DFT results

At the OFR2 level, trigonal Al3BP3Sb [P3m1] shows an electronic density of states near the Fermi level (within about 0.2 eV) of 0.145 states/eV per atom.